Calculated properties

At the DFT-PBEsol level, interstitial C in Mo2Si in I4/mcm shows a binding energy of an extra carbon atom to the host lattice of -1.83 eV, an effective volume of one added carbon atom of 7.7 Å3 and a net spin moment change of the simulation cell after inserting one carbon atom of 0.00 Bohr magnetons. At the DFT-r2SCAN level, C at an interstitial site in perovskite YRuO3 shows a binding energy of an extra carbon atom to the host lattice of -3.03 eV, an effective volume of one added carbon atom of 9.8 Å3 and a net spin moment change of the simulation cell after inserting one carbon atom of 0.00 Bohr magnetons. At the DFT-r2SCAN level, a C interstitial in ordered Hf0.5Ti2.5C2 in C2/m, monoclinic shows a binding energy of an extra carbon atom to the host lattice of 2.49 eV, an effective volume of one added carbon atom of 1.0 Å3 and a net spin moment change of the simulation cell after inserting one carbon atom of 0.00 Bohr magnetons. At the DFT-r2SCAN level, C at an interstitial site in Mo3Si4 in I4/mmm, tetragonal shows a binding energy of an extra carbon atom to the host lattice of -2.51 eV, an effective volume of one added carbon atom of 10.4 Å3 and a net spin moment change of the simulation cell after inserting one carbon atom of 0.00 Bohr magnetons. At the DFT-r2SCAN level, C at an interstitial site in ordered Zr0.75Ti0.25N in R-3m, rhombohedral shows a binding energy of an extra carbon atom to the host lattice of -3.46 eV, an effective volume of one added carbon atom of 11.3 Å3 and a net spin moment change of the simulation cell after inserting one carbon atom of 0.00 Bohr magnetons. According to DFT-PBEsol, interstitial C in Cu3Si in P63/mmc has a binding energy of an extra carbon atom to the host lattice of -2.91 eV, an effective volume of one added carbon atom of 8.5 Å3 and a net spin moment change of the simulation cell after inserting one carbon atom of 0.00 Bohr magnetons. At the DFT-r2SCAN level, C at an interstitial site in EuNiIn5 in P4/mmm, tetragonal shows a binding energy of an extra carbon atom to the host lattice of -2.72 eV, an effective volume of one added carbon atom of 10.0 Å3 and a net spin moment change of the simulation cell after inserting one carbon atom of 0.00 Bohr magnetons. At the DFT-r2SCAN level, a C interstitial in Mo5C2 in C2/c, monoclinic shows a binding energy of an extra carbon atom to the host lattice of 0.30 eV, an effective volume of one added carbon atom of 5.4 Å3 and a net spin moment change of the simulation cell after inserting one carbon atom of 0.00 Bohr magnetons. According to DFT-r2SCAN, interstitial C in NbAsTe in Immm has a binding energy of an extra carbon atom to the host lattice of -2.64 eV, an effective volume of one added carbon atom of 21.3 Å3 and a net spin moment change of the simulation cell after inserting one carbon atom of 0.00 Bohr magnetons. According to DFT-r2SCAN, C at an interstitial site in HfTaPd6 in P6_3/mmc, hexagonal has a binding energy of an extra carbon atom to the host lattice of -2.08 eV, an effective volume of one added carbon atom of 9.9 Å3 and a net spin moment change of the simulation cell after inserting one carbon atom of 0.00 Bohr magnetons. At the DFT-r2SCAN level, C at an interstitial site in ZrNbAl6 in P4/mmm, tetragonal shows a binding energy of an extra carbon atom to the host lattice of -1.22 eV, an effective volume of one added carbon atom of 6.7 Å3 and a net spin moment change of the simulation cell after inserting one carbon atom of 0.00 Bohr magnetons. At the DFT-r2SCAN level, C at an interstitial site in pyrochlore Lu2Ru2O7 (remark: may include the filling of a band) shows a binding energy of an extra carbon atom to the host lattice of -2.76 eV. At the DFT-r2SCAN level, a C interstitial in Ti4AlC3 in P6_3/mmc, hexagonal shows a binding energy of an extra carbon atom to the host lattice of -0.80 eV, an effective volume of one added carbon atom of 2.1 Å3 and a net spin moment change of the simulation cell after inserting one carbon atom of 0.00 Bohr magnetons. According to DFT-r2SCAN, C at an interstitial site in Fe15Ir in Pm-3m, cubic has a binding energy of an extra carbon atom to the host lattice of -0.64 eV, an effective volume of one added carbon atom of 7.4 Å3 and a net spin moment change of the simulation cell after inserting one carbon atom of -2.04 Bohr magnetons. At the DFT-r2SCAN level, C at an interstitial site in palladosilicide (dipalladium silicide) shows a binding energy of an extra carbon atom to the host lattice of -2.59 eV, an effective volume of one added carbon atom of 8.1 Å3 and a net spin moment change of the simulation cell after inserting one carbon atom of 0.00 Bohr magnetons. According to DFT-r2SCAN, interstitial C in TbPt7Ge2 in I4/mmm has a binding energy of an extra carbon atom to the host lattice of -1.43 eV and an effective volume of one added carbon atom of 9.7 Å3.